Calculated properties

Formula & Space group & Functional & Total magnetic moment per atom [μB/atom] \\
\hline
GeHg2S2 & P-4m2, No. 115 & r2SCAN+rVV10 & 0.00 \\
CaCuGe3 & P2/m & r²SCAN & 0.00 \\
AgCs5Si3Te9 & P2_13, No. 198 & r2SCAN+rVV10 & 0.00 \\
potassium pentavanadate & P-1, No. 2 & r2SCAN+rVV10 & 0.00 \\
ordered CdSe0.5S0.5 & Pna2_1, No. 33 & r2SCAN+rVV10 & 0.00 \\
Fe3Co9Si4 & P63/mmc & r²SCAN & 0.94 \\
B2Hf2Re & P4/mbm, No. 127 & r²SCAN & 0.00 \\
NaO6SbTi2 & R3, No. 146 & r²SCAN & 0.00 \\
3R-niobium disulphide & - & vdW-DF3-opt2 & 0.00 \\
TiOs2Zn & Fm-3m & r²SCAN & 0.00 \\
O8Sn6Ti & P2_1/c, No. 14 & r²SCAN & 0.00 \\
vanadium(V) oxyfluoride & R-3, No. 148 & r²SCAN & 0.00 \\
Cs2AgSbTe4 & Fddd & r2SCAN+rVV10 & 0.00 \\
ordered Mg0.5Zn0.5S & I-42d, No. 122 & r²SCAN & 0.00 \\
NiPd3O6 & R3 & r2SCAN+U & 0.00 \\
Bi3NbO7 & C2221 & HSE & 0.00 \\
ditungsten boride & P4_2/mnm, No. 136 & r²SCAN & 0.00 \\
magnesium polonide & P6_3/mmc, No. 194 & r2SCAN+rVV10 & 0.00 \\
Ba3Bi2 & Pnma & r2SCAN+rVV10 & 0.00 \\
alpha-lead tetrafluorostannate & P4/nmm, No. 129 & r2SCAN+rVV10 & 0.00 \\
BiIn2Te4 & R-3m, No. 166 & optB86b-vdW & 0.00 \\
Li2N2OU & P4/mmm, No. 123 & r²SCAN & 0.00 \\
GeS3Zn & Cm, No. 8 & r2SCAN+D4 & 0.00 \\
Au2PdPo3Te3 & P31m, No. 157 & r²SCAN & 0.00 \\